Calculated properties

RPBE//rev-vdW-DF2 gives CHC adsorbed on Al/Ru-terminated RuAl(110) (A = 1.01 nm²) (remark: not checked against measurements) an E_form per adsorbate (mean, 1.0 nm⁻², reference states CH₄(g), H₂(g)) of 3.00 eV, an E_form per adsorbate (mean, 2.0 nm⁻², reference states CH₄(g), H₂(g)) of 2.93 eV, an E_form per adsorbate (mean, 3.0 nm⁻², reference states CH₄(g), H₂(g)) of 2.96 eV, an E_form per adsorbate (mean, 3.9 nm⁻², reference states CH₄(g), H₂(g)) of 2.94 eV, an E_form per adsorbate (mean, 4.9 nm⁻², reference states CH₄(g), H₂(g)) of 3.13 eV and an E_form per adsorbate (mean, 5.9 nm⁻², reference states CH₄(g), H₂(g)) of 3.22 eV.
RPBE//rev-vdW-DF2 predicts that an adlayer of atomic F on Ru/Si-terminated CsCl-type RuSi(110) (0.97 nm² cell) (remark: not checked against measurements; the surface itself rearranges) has an E_f per adsorbate at 12.3 nm⁻² (average, referenced to F₂(g)) of -2.94 eV.
optB88-vdW//rev-vdW-DF2 gives an adlayer of CH3O on Al/Co-terminated CoAl(110) (0.91 nm² cell) (remark: not checked against measurements) a mean formation energy per adsorbate at 1.1 per nm², referenced to CH₄(g), H₂O(g) and H₂(g) of -0.08 eV, a mean formation energy per adsorbate at 2.2 per nm², referenced to CH₄(g), H₂O(g) and H₂(g) of -0.10 eV, a mean formation energy per adsorbate at 4.4 per nm², referenced to CH₄(g), H₂O(g) and H₂(g) of -0.07 eV, a mean formation energy per adsorbate at 6.6 per nm², referenced to CH₄(g), H₂O(g) and H₂(g) of 0.01 eV, a mean formation energy per adsorbate at 7.7 per nm², referenced to CH₄(g), H₂O(g) and H₂(g) of 0.05 eV and a mean formation energy per adsorbate at 8.8 per nm², referenced to CH₄(g), H₂O(g) and H₂(g) of 0.10 eV.
optB88-vdW//rev-vdW-DF2 predicts that layer of Ti adatoms on the Al-terminated (110) surface of Al₃Ti (A = 1.4 nm²) (remark: not checked against measurements) has a ΔEf per adsorbate at 0.7 nm^-2 vs. Ti(s), mean of 0.79 eV.
RPBE//rev-vdW-DF2 predicts that atomic boron adsorbed as a layer on Ru(101̄1) (A = 0.93 nm²) (remark: lies above a mixture of thinner and denser layers in rev-vdW-DF2) has an E_form per adsorbate (mean, 9.7 nm⁻², reference states BH₃(g), H₂(g)) of -1.38 eV.
RPBE//rev-vdW-DF2 gives the (112) facet of tetragonal MoSi₂, Si-terminated, with adsorbed CH₃O (A = 1.24 nm²) (remark: not checked against measurements; the surface itself rearranges) a mean formation energy per adsorbate at 6.5 per nm², referenced to CH₄(g), H₂O(g) and H₂(g) of 0.63 eV, a mean formation energy per adsorbate at 7.3 per nm², referenced to CH₄(g), H₂O(g) and H₂(g) of 0.75 eV and a mean formation energy per adsorbate at 9.7 per nm², referenced to CH₄(g), H₂O(g) and H₂(g) of 1.08 eV.
RPBE//rev-vdW-DF2 gives an adlayer of dmap on Ni(111) (1.32 nm² cell, dmap: 1-dimethylamino-2-propoxide) (remark: not checked against measurements; a forced packing, past saturation) a ΔEf per adsorbate at θ = 4.5 nm⁻² (ref. CH₄(g), H₂O(g), NH₃(g), H₂(g)) of 7.39 eV.
optB88-vdW//rev-vdW-DF2 gives CH adsorbed on Al/Ir-terminated IrAl(110) (A = 1.02 nm²) (remark: not checked against measurements; the surface itself rearranges) an E_form per adsorbate (mean, 7.8 nm⁻², reference states CH₄(g), H₂(g)) of 1.76 eV, an E_form per adsorbate (mean, 9.8 nm⁻², reference states CH₄(g), H₂(g)) of 1.91 eV and an E_form per adsorbate (mean, 10.8 nm⁻², reference states CH₄(g), H₂(g)) of 2.00 eV.
rev-vdW-DF2 gives an adlayer of hfac on Ir(211) (1.82 nm² cell, hfac: hexafluoroacetylacetonate) (remark: not checked against measurements; a forced packing, past saturation) a ΔEf per adsorbate at θ = 3.3 nm⁻² (ref. H₂O(g), CH₄(g), HF(g), H₂(g)) of 8.94 eV and a ΔEf per adsorbate at θ = 3.8 nm⁻² (ref. H₂O(g), CH₄(g), HF(g), H₂(g)) of 9.67 eV.
rev-vdW-DF2 predicts that a layer of adsorbed NH₂ on Si/Ti-terminated C54-phase TiSi₂(131) (lattice parameters a < b < c) (A = 1.11 nm²) (remark: not checked against measurements; the surface itself rearranges; at best metastable in rev-vdW-DF2) has an E_form per adsorbate (mean, 14.5 nm⁻², reference states NH₃(g), H₂(g)) of -0.24 eV.
r²SCAN+rVV10//rev-vdW-DF2 gives a CN adlayer on the Al-terminated γ-TiAl(110) surface (A = 1.37 nm²) (remark: not checked against measurements; the surface itself rearranges; lies above a mixture of thinner and denser layers in rev-vdW-DF2; the slab's lower magnetic state isn't used) a mean formation energy per adsorbate at 5.8 per nm², referenced to CH₄(g), NH₃(g) and H₂(g) of 1.66 eV and a mean formation energy per adsorbate at 7.3 per nm², referenced to CH₄(g), NH₃(g) and H₂(g) of 1.65 eV.
rev-vdW-DF2 predicts that an adlayer of atomic Rh on Rh(111) (1.01 nm² cell) (remark: not checked against measurements) has a ΔEf per adsorbate at 1.0 nm^-2 vs. Rh(s), mean of 1.55 eV and a ΔEf per adsorbate at 15.9 nm^-2 vs. Rh(s), mean of -0.01 eV.
RPBE//rev-vdW-DF2 predicts that an adlayer of MoCp on Mo(321) (A = 1.67 nm²) (remark: not checked against measurements; a forced packing, past saturation) has a mean energy of formation per adsorbate from Mo(s), CH₄(g) and H₂(g) at 4.8 per nm² of 6.78 eV.
optB88-vdW//rev-vdW-DF2 predicts that the (CH₃)₃CN adlayer on the Mo/N-terminated β-Mo₂N(001) surface (A = 1.62 nm²) (remark: not checked against measurements; a forced packing, past saturation) has a mean formation energy per adsorbate at 4.3 per nm², referenced to CH₄(g), NH₃(g) and H₂(g) of 2.15 eV.
rev-vdW-DF2 gives layer of Ta adatoms on the Si-terminated (101̄2) surface of TaSi₂ (A = 1.53 nm²) (remark: not checked against measurements; the surface itself rearranges; lies above a mixture of thinner and denser layers in rev-vdW-DF2; may be far too high, as forms that rebuild the surface were set aside) a ΔEf per adsorbate at 5.9 nm^-2 vs. Ta(s), mean of 0.40 eV, a ΔEf per adsorbate at 9.8 nm^-2 vs. Ta(s), mean of 0.59 eV and a ΔEf per adsorbate at 15.7 nm^-2 vs. Ta(s), mean of 0.38 eV.
RPBE//rev-vdW-DF2 gives Al-terminated Al₃Ta(110) with an adlayer of NH₂ (A = 1.4 nm²) (remark: not checked against measurements) an E_form per adsorbate (mean, 0.7 nm⁻², reference states NH₃(g), H₂(g)) of -0.84 eV, an E_form per adsorbate (mean, 2.9 nm⁻², reference states NH₃(g), H₂(g)) of -0.73 eV, an E_form per adsorbate (mean, 4.3 nm⁻², reference states NH₃(g), H₂(g)) of -0.65 eV, an E_form per adsorbate (mean, 5.7 nm⁻², reference states NH₃(g), H₂(g)) of -0.54 eV and an E_form per adsorbate (mean, 7.2 nm⁻², reference states NH₃(g), H₂(g)) of -0.44 eV.
RPBE//rev-vdW-DF2 predicts that atomic hydrogen adsorbed as a layer on Cu(111) (A = 0.9 nm²) (remark: at best metastable in rev-vdW-DF2) has an E_f per adsorbate at 20.0 nm⁻² (average, referenced to H₂(g)) of 0.18 eV and an E_f per adsorbate at 22.2 nm⁻² (average, referenced to H₂(g)) of 0.29 eV.
rev-vdW-DF2 predicts that an adlayer of WCp on Si-terminated tetragonal WSi2(112) (1.66 nm² cell) (remark: not checked against measurements; the surface itself rearranges; at best metastable in rev-vdW-DF2; a forced packing, past saturation) has a mean energy of formation per adsorbate from W(s), CH₄(g) and H₂(g) at 5.4 per nm² of 6.76 eV.
RPBE//rev-vdW-DF2 predicts that an adlayer of N(CH3)2 on Si-terminated CoSi2(111) (1.12 nm² cell) (remark: not checked against measurements; the surface itself rearranges; a forced packing, past saturation) has a mean formation energy per adsorbate at 8.1 per nm², referenced to CH₄(g), NH₃(g) and H₂(g) of 4.65 eV.
rev-vdW-DF2 predicts that adsorbed N(CH₃)₂ on the (110) surface of tungsten (A = 1.14 nm²) (remark: a forced packing, past saturation) has a mean formation energy per adsorbate at 6.1 per nm², referenced to CH₄(g), NH₃(g) and H₂(g) of 1.31 eV and a mean formation energy per adsorbate at 7.0 per nm², referenced to CH₄(g), NH₃(g) and H₂(g) of 1.95 eV.
r²SCAN+rVV10//rev-vdW-DF2 gives a cyclopentadienyl overlayer on NiSi₂(111) (Si-terminated) (A = 1.54 nm²) (remark: not checked against measurements) an E_form per adsorbate (mean, 0.7 nm⁻², reference states CH₄(g), H₂(g)) of 5.87 eV, an E_form per adsorbate (mean, 1.3 nm⁻², reference states CH₄(g), H₂(g)) of 5.93 eV, an E_form per adsorbate (mean, 2.0 nm⁻², reference states CH₄(g), H₂(g)) of 5.95 eV, an E_form per adsorbate (mean, 2.6 nm⁻², reference states CH₄(g), H₂(g)) of 5.99 eV, an E_form per adsorbate (mean, 3.9 nm⁻², reference states CH₄(g), H₂(g)) of 6.10 eV and an E_form per adsorbate (mean, 5.2 nm⁻², reference states CH₄(g), H₂(g)) of 6.56 eV.
r²SCAN+rVV10//rev-vdW-DF2 predicts that a layer of SiF adsorbed on the nickel/silicon-terminated (010) face of NiSi (indexed with b < a < c) (A = 1.16 nm²) (remark: not checked against measurements; the surface itself rearranges; at best metastable in rev-vdW-DF2; a forced packing, past saturation) has a mean formation energy per adsorbate at 13.9 per nm², referenced to HF(g), SiH₄(g) and H₂(g) of -1.27 eV.
RPBE//rev-vdW-DF2 predicts that acac-covered RhAl(110) with Al/Rh termination (1.01 nm² cell, acac: acetylacetonate) (remark: not checked against measurements) has a mean formation energy per adsorbate at 1.0 per nm², referenced to CH₄(g), H₂O(g) and H₂(g) of 6.10 eV, a mean formation energy per adsorbate at 2.0 per nm², referenced to CH₄(g), H₂O(g) and H₂(g) of 6.39 eV, a mean formation energy per adsorbate at 3.0 per nm², referenced to CH₄(g), H₂O(g) and H₂(g) of 6.39 eV and a mean formation energy per adsorbate at 4.0 per nm², referenced to CH₄(g), H₂O(g) and H₂(g) of 6.79 eV.
rev-vdW-DF2 gives an adlayer of MeCp on Si-terminated ZrSi2(021) (axes c < a < b) (0.92 nm² cell) (remark: not checked against measurements) an E_form per adsorbate (mean, 1.1 nm⁻², reference states CH₄(g), H₂(g)) of 5.39 eV, an E_form per adsorbate (mean, 2.2 nm⁻², reference states CH₄(g), H₂(g)) of 5.58 eV, an E_form per adsorbate (mean, 3.3 nm⁻², reference states CH₄(g), H₂(g)) of 5.86 eV, an E_form per adsorbate (mean, 4.4 nm⁻², reference states CH₄(g), H₂(g)) of 6.10 eV and an E_form per adsorbate (mean, 5.5 nm⁻², reference states CH₄(g), H₂(g)) of 6.51 eV.